According to r²SCAN, elpasolite Cs2KLuF6 has a highest vibration at Γ, without the longitudinal shift of 499 cm⁻¹.
At the PBE level, TaPt2Cu (I4/mmm, no. 139) (element: Ta) shows a field gradient Vzz at Ta of -3.45 10²¹ V/m², an asymmetry η of the gradient at Ta of 0.00, a quadrupole coupling of ¹⁸¹Ta of 264.44 MHz and a frequency of ¹⁸¹Ta's highest NQR line of 56.66 MHz.
At the G0W0 with spin-orbit coupling level, Na2SrGeO4 (Cmc21) shows a computed band gap of 6.18 eV.
According to r2SCAN, of the electrons alone, at long wavelengths, Li2Si6O13 (Aem2, no. 39) has a birefringence of 0.020 and a refractive index of 1.526.
At the r²SCAN level, Cd3ZnGe4O12 (R-3, no. 148) shows a density-of-states mass of the electrons of 0.24 mₑ, an electron mass in the lightest direction of 0.24 mₑ, an electron mass in the heaviest direction of 0.25 mₑ, an electrons' distance to the next band at their edge of 1.13 eV, a density-of-states mass of the holes of 11.51 mₑ and a hole mass in the lightest direction of 7.03 mₑ.
According to LDA, WTc3AlB4 (Imm2, no. 44) has a depth of absorption at 30.4 nm by TDDFT of 16.9 nm, a depth of absorption at 58.4 nm by TDDFT of 6.4 nm, a reflectance at 30.4 nm by TDDFT of 0.54 % and a reflectance at 58.4 nm by TDDFT of 32.7 %.
According to a calculation of effective masses (r2SCAN on HSE06's structure, without spin-orbit coupling), CdSnTeO6 (R3, no. 146) has a hole mass in the lightest direction of 7.77 mₑ, a hole mass in the heaviest direction of 8.65 mₑ, a holes' distance to the next band at their edge of 0.15 eV, an electrons' least distance to the next band, among the states near their edge of 4.10 eV and a holes' least distance to the next band, among the states near their edge of 0.00 eV.
At the r²SCAN level, NiAs-type vanadium monophosphide (P6_3/mmc, no. 194) shows a width of the hyperbolic range of photon energy of 0.00 eV, a chroma C* of 4, a lightness L* of 75, a redness a* of 3, a yellowness b* of 3 and a least plasma energy over polarisations of 2.15 eV.
According to r²SCAN, NaMgCd3P3 (Cm, no. 8) has a density of 4.42 g/cm³, an energy above competing phases of 37 meV/atom and a cohesive energy of 2.39 eV/atom.
According to r²SCAN, B19 TiPt (Pmma) has a density of 13.04 g/cm³, an energy above competing phases of 7 meV/atom and a states at Fermi level of 0.75 per eV per atom.
At the r²SCAN level, Si3P2 (P2_1/m, no. 11) shows a density-of-states mass of the electrons of 0.77 mₑ, an electron mass in the lightest direction of 0.24 mₑ, an electron mass in the heaviest direction of 1.39 mₑ, an electrons' distance to the next band at their edge of 0.38 eV, a density-of-states mass of the holes of 1.80 mₑ and a hole mass in the lightest direction of 0.43 mₑ.
At the r2SCAN with independent particles and HSE06's gap, where absorption reaches 1 per μm level, Mg3MoO6 (R3) (gap: HSE06, wavelength: 589, thickness: 500) (remark: by direct transitions alone, 0.17 eV above the indirect gap) shows a photon energy at which absorption reaches 1 per μm of 3.90 eV.